pristine iridium (111) substrate, C atom (bonded to 3 H and Al, and to Ir of the surface) of intact adsorbed AlMe2Cl, surface coverage 0.98 nm⁻²
functional: PBEsol ΔSCF on r2SCAN+rVV10 geometries
remark: not checked against measurements; partly dissociated, with a bond stretched by over 18%
core-level C 1s binding-energy shift (relative to C bonded to 3 H and Al in gaseous AlMe2Cl, after adding the adsorbate-free surface's work function): -0.70 eV

amorphous SiO$_2$ with 4.1×10¹⁴ OH/cm², tetrakis(tert-butoxo)hafnium adsorbed on a full inhibitor layer of acetic acid (bound by AcOH + OH* → C2H3O2* + H2O; 3.4 per nm²), cell footprint 1.45 nm²
functional: transition-state theory on r2SCAN+rVV10
remark: not checked against measurements; one patch of a glass that a learned potential made; the slab has a lower form; with estimated vibrations
Arrhenius activation energy of molecular desorption (250 °C): 1.18 eV
log10 of the prefactor of molecular desorption in s⁻¹ (250 °C): 22.8
log10 of the rate constant of molecular desorption in s⁻¹ (150 °C): 8.8
log10 of the rate constant of molecular desorption in s⁻¹ (250 °C): 11.5